Compound  Symmetry  Method  Remark  InTe–GaTe mixing energy (I4/mcm endmembers as reference) [meV per atom]
GaIn$_3$Te$_4$  #97  DFT-PBE  doubtful: the cell and its end members may not have kept one structure  26.11